DFT results

At the HSE12 level, TiSe (titanium monoselenide) (space group #62) shows a D(E) averaged from about 0.4 eV below to about 0.4 eV above EF of 0.328 states/eV per atom.
According to rMS-RPBEl, PbGeTe4 (space group #97) has a D(E) averaged from about 0.4 eV below to about 0.4 eV above EF of 0.252 states/eV per atom.
According to r²SCAN, ordered Cd0.75Hg0.25SbAs (space group #160) (+4.5% biaxial strain in the (0001) plane) has a D(E) averaged from about 0.4 eV below to about 0.4 eV above EF of 0.371 states/eV per atom and a mean in-plane normal stress in the tension-positive convention of 3.075 GPa.
At the HISS level, ordered GaSn0.75Ge0.25Se (space group #8) shows a D(E) averaged from about 0.4 eV below to about 0.4 eV above EF of 0.086 states/eV per atom.
According to r²SCAN, ZrSc3 (space group #139) has a D(E) averaged from about 0.4 eV below to about 0.4 eV above EF of 1.482 states/eV per atom.
According to vdW-DF3-opt2, AuBaGe3 (space group #107) has a D(E) averaged from about 0.4 eV below to about 0.4 eV above EF of 0.288 states/eV per atom.
According to MN12-L, TiTaB4 (space group #47) (1 + 1 superlattice) has a D(E) averaged from about 0.4 eV below to about 0.4 eV above EF of 0.232 states/eV per atom.
According to HSE, RhIr2Ta3Zr6 (space group #65) (+1.5% biaxial strain in the (100) plane) has a D(E) averaged from about 0.4 eV below to about 0.4 eV above EF of 0.646 states/eV per atom, an E(ε) − E(0) of 6.963 meV/atom and a mean in-plane normal stress in the tension-positive convention of 3.819 GPa.
At the r²SCAN level, La4SeO (space group Cm) shows a D(E) averaged from about 0.4 eV below to about 0.4 eV above EF of 1.063 states/eV per atom and a mixing energy relative to La2O and La2Se in the P63mc structure of 55.86 meV/atom.
According to HSE, SnIn5Ni6 (space group #155) (+2.25% shear strain between [0001] and [1-100]) has a D(E) averaged from about 0.4 eV below to about 0.4 eV above EF of 0.348 states/eV per atom, an E(ε) − E(0) of 1.357 meV/atom and a stress in shear of 1.131 GPa.
According to r²SCAN+rVV10, Nb2TaTiGe2 (space group #99) has a D(E) averaged from about 0.4 eV below to about 0.4 eV above EF of 0.459 states/eV per atom.
At the r²SCAN level, VAgCuBaS4 (space group #5) shows a D(E) averaged from about 0.4 eV below to about 0.4 eV above EF of 0.258 states/eV per atom, a spin polarization ratio near the Fermi energy of 89.91 %, a maximum zone-centre vibrational frequency of the computational cell of 422.1 cm^-1 and a largest on-site spin moment of 1.040 μB.